Q: What does HSE06 give for Ge7Si (space group R3m)?
A: The theoretical band gap is 0.88 eV.

Q: What does r2SCAN+rVV10 give for Sn2RbAs2 (space group C2/m)?
A: The bulk modulus is 39 GPa.

Q: What does r2SCANh give for Sn15Zn16TeO48 (space group R3)?
A: The formation energy is -1.71 eV per atom.

Task: estimate the r2SCAN+U+rVV10 result for Mn9Co4O26 (space group P3c1).
Answer: volume 10.7 Å³ per atom

Q: What does r2SCAN+rVV10 give for Sr3Nd8Ni8Sb8Te3 (space group Imm2)?
A: The shear modulus is 42 GPa and the Young's modulus is 104 GPa.

Task: estimate the RPBE result for the Sn3Co2Mn (0 0 1) surface (space group Cmmm).
Answer: adsorption energy of H by RPBE -0.55 eV, adsorption energy of OH by RPBE -0.06 eV and adsorption energy of H less that of OH by RPBE -0.49 eV

Q: What does LDA give for Ti4AlB5 (space group Cmcm)?
A: The formation energy is -0.93 eV per atom.

Task: estimate the r2SCAN+rVV10 result for CdLiNaTe2 (space group Cmc21).
Answer: formation energy -0.88 eV per atom